Calculated properties

Q: What does DFT-HSE06 give for LiMgPdSn (space group F-43m) (r2SCAN structure)?
A: The ρ₀λ product (constant mean free path approximation) is 12.0 ×10⁻¹⁶ Ω m².

Q: What does r²SCAN+rVV10//rev-vdW-DF2 give for MoOCl2 adsorbed on Si-terminated tetragonal MoSi2(112) precovered with 12.1 O per nm² (1.24 nm² cell) (remark: the same calculation in rev-vdW-DF2 missed its lab check on clean surfaces; the surface itself rearranges; the layer rearranges into a higher form than its reference, and a lower one may exist; an adsorbed state may be short-lived; the layer has a lower arrangement that the search missed; may include a further rebuilding of the surface)?
A: The E$_{ad}$ (negative = bound) is -1.66 eV and the coverage-induced change in adsorption energy from the clean surface (positive if weaker) is 2.66 eV.

Q: What does DFT-PBEsol give for (Sc, Nb) co-doped monoclinic HfO$_{2}$ (P21/c) with 3.12% Sc and 3.12% Nb on the cation sites (stress-free, one quasi-random Hf30ScNbO64 cell) (remark: not checked against measurements)?
A: The mean high-frequency relative permittivity is 5.02.

Q: What does RPBE//rev-vdW-DF2 give for the reaction SiHF3* → SiF3* + H* on Ru(0001) (remark: it probably has a faster way to split; no saddle was found on the path; the top lies below the separated reactants or products)?
A: The apparent activation energy along the proposed path, relative to the reactant in the gas phase is 0.05 eV.